Lu2Zr2O7 pyrochlore by SCAN → theoretical energy band gap 2.9 eV
delafossite PdCoO2, [11-20]–[0001] shear strain: +3.6% by LDA+U → DOS within ~0.2 eV of EF 0.118 states/eV per atom, energy difference ΔE with respect to the unstrained lattice 2.692 meV/atom, shear stress σs 2.472 GPa
HfZrN2Se (space group C2/m) by hybrid DFT (HSE06) → mass density 8.308 g/cm^3, nearest-neighbor distance averaged over all atoms 2.286 Å, a-axis length 14.67 Å, cell parameter along the b axis 3.622 Å, c-axis length 6.270 Å, β angle of the conventional unit cell 115.3 degrees
In2AlAs2Bi (space group Cm, No. 8), constrained to the In2AlAs2Sb lattice by PET-OMat-S (machine-learned potential) → lowest ω_opt(Γ) (< 0 if imaginary) 33.61 1/cm
MgZn4SSe4 (space group I-4m2, No. 119), constrained to the CdZn4SSe4 lattice by hybrid DFT (HSE06) → lowest ω_opt(Γ) (< 0 if imaginary) 50.54 1/cm
NbMoSi4 (space group C2/m) by SevenNet-l3i5 (machine-learned potential) → lowest ω_opt(Γ) (< 0 if imaginary) 161.2 1/cm
Heusler MnRu2Sb by r2SCAN+rVV10 → volume 15 Å³ per atom
Al4SbP3 (space group Amm2, No. 38) by DFT (r2SCAN) → formation enthalpy -0.6 eV/atom
Ga4SiGe3Te4 (space group Cm, No. 8) by PET-OMAD-S (machine-learned potential) (remark: doubtful: it includes the strain energy of another functional's geometry) → energy of mixing ΔE_mix (reference states: GaGeTe and GaSiTe, both in space group R-3m) 0.332 meV/atom
LuAg2Al (space group Fm-3m) by BEEF-vdW → volume 20 Å³ per atom
Mo2Si (space group I4/mmm, No. 139) by DFT (r2SCAN) → DOS within ~0.2 eV of EF 0.599 states/eV per atom, mean magnitude of the group velocity on the Fermi surface 4.454 10⁵ m/s, orientationally averaged unscreened plasma frequency 5.207 eV, intraband plasma energy for polarisation parallel to the basal plane 5.141 eV, ħω_p,c 5.337 eV, ρ0λ averaged over transport directions 9.769 10⁻¹⁶ Ω m²
TiCuAl2 (space group Imm2, No. 44), constrained to the CoCuAl2 lattice by PET-OMat-S (machine-learned potential) → lowest ω_opt(Γ) (< 0 if imaginary) 212.8 1/cm
MgZn3Zr4Rh4 (space group I4mm), -1.6% uniaxial strain along [001] by optB86b-vdW → DOS within ~0.4 eV of EF 0.631 states/eV per atom
Sc2ZnAl3 (space group R-3m, No. 166) by SCAN+rVV10 → DOS within ~0.2 eV of EF 0.656 states/eV per atom
K2SCl4I2 (space group I4/m, No. 87) by DFT (PBEsol) → volume 30 Å³ per atom
K2CdSiS4 (space group C2, No. 5) by PET-OMAD-S+D3(BJ) (machine-learned potential) (remark: without LO-TO splitting) → maximum zone-center phonon frequency (no LO-TO splitting) 516 1/cm
LuGe2NbO8 (space group I-4, No. 82) by PET-MAD-S 1.6+D3(BJ) (machine-learned potential) (remark: without LO-TO splitting) → maximum zone-center phonon frequency (no LO-TO splitting) 790 1/cm
In5P3As2 (space group Imm2, No. 44) by PET-OMAD-S (machine-learned potential) (remark: without LO-TO splitting) → maximum zone-center phonon frequency (no LO-TO splitting) 322 1/cm
AlInGa2S4Se2 (space group P1) by DFT (r2SCAN) → theoretical energy band gap 1.1 eV
IrPdCuGa (space group F-43m), +2% biaxial strain in the (001) plane, other dimensions held by hybrid DFT (HSE06) → theoretical energy band gap 0.0 eV
Ga2Al2PN3 (space group R3m, No. 160) by DFT (r2SCAN) → volume 13 Å³ per atom
Mg2SnSiN4 (space group I-4, No. 82) by PET-OMAD-S (machine-learned potential) → G_Hill 70.41 GPa, isotropic Young's modulus in the Voigt–Reuss–Hill (VRH) scheme 182.2 GPa, elastic modulus C11 220.4 GPa, elastic modulus C12 101.5 GPa, elastic modulus C13 127.2 GPa, elastic modulus C33 175.7 GPa
CsMg2Cd2Bi3 (space group P4mm, No. 99) by DFT (r2SCAN) (remark: doubtful: the gap is so narrow that the bands may be inverted) → electron band mass 0.17 mₑ
NaCdIrH6 (space group F-43m), at 2.5 GPa by DFT (PBEsol) → lowest ω_opt(Γ) (< 0 if imaginary) 81.18 1/cm